Simulation summary

Formula & Space group & Functional & Remark & Result \\
\hline
Ru$_2$CeSi$_2$ & I4/mmm & r²SCAN+rVV10 & - & magnetic moment 0.19 μB per atom \\
monoclinic BiAuO$_{2}$ & P2$_{1}$/m & r2SCAN meta-GGA & - & E$_{f}$ -0.82 eV per atom \\
orthorhombic Y$_{2}$AuSi$_{3}$ & Fmmm & r²SCAN, for the best-conducting or the mean polarisation & above a zero of ε1 at 0.86 eV that is too damped to count & energy of the first plasmon for the polarisation of highest conductivity or averaged over polarisations 15.60 eV \\
rhombohedral Rb$_{3}$Ag$_{3}$P$_{2}$ & R-3m & r2SCAN meta-GGA & - & compression modulus 26 GPa \\
trigonal AuGeTe(0001) & P-3m1 & r²SCAN+D4 & - & surface formation energy 0.23 J m⁻² \\
tetragonal Mg$_{14}$ZnVO$_{16}$ & P4/mmm & r²SCAN+U & - & shear modulus 129 GPa; Young's modulus E 309 GPa \\
MgB4 & Pnma & r2SCAN meta-GGA & - & compression modulus 165 GPa \\
tetragonal CuHg$_{2}$AlSe$_{4}$ & I-4 & r²SCAN+rVV10 & - & E$_{f}$ -0.49 eV per atom \\
rhombohedral Ti$_{3}$N$_{2}$ & R-3c & isotropic Eliashberg theory in r²SCAN & - & T$_{c}$ (iso. Eliashberg, r2SCAN, incl. any SOC correction) 0.3 K \\
monoclinic LaAsP$_{4}$ & P2$_{1}$/m & perturbation theory (r²SCAN) & - & optical dielectric constant (AMSET input) 11.3 \\
triclinic Fe$_{19}$Si$_{12}$O$_{48}$ & P-1 & r²SCAN+U & - & compression modulus 134 GPa \\
tetragonal Al$_{2}$CTe & I-42d & HSE06+D3 & - & cell volume per atom 17.9 Å³/atom \\
Ni3PdSi4 & Pm & r2SCAN meta-GGA & - & ρ$_{calc}$ 6.48 g/cc; decomposition energy ΔE$_{d}$ (compound minus competing phases) 33 meV per atom; E$_{coh}$ 5.05 eV per atom; DOS(E$_{F}$) 0.26 per eV per atom \\
tetragonal Sr$_{2}$Nb$_{5}$O$_{9}$ & P4/mmm & r2SCAN meta-GGA & - & middle principal plasma frequency normalised by the highest 1; flat-surface solar absorptance 61 %; light transmittance τ$_{v}$ of a layer of thickness 10 nm under daylight illumination 50 %; localized surface plasmon resonance quality factor −ε$_{1}$/ε$_{2}$ at 633 nm 0.00; 633 nm reflectivity 32 %; 633 nm reflectivity contrast between light polarizations 13 points \\
BiPtTe & P213 & r²SCAN with spin-orbit coupling & - & r2SCAN mean spin splitting at E$_{F}$ 61 meV \\
Pd4Au & Immm & r2SCAN meta-GGA & the magnetic order is undecided & largest local moment 0.38 μB; μ_0M_s 0.19 T; absolute spin polarisation at the Fermi level 70 %; energetic preference for ferromagnetism over the lowest-lying alternative ordering 3 meV per magnetic atom \\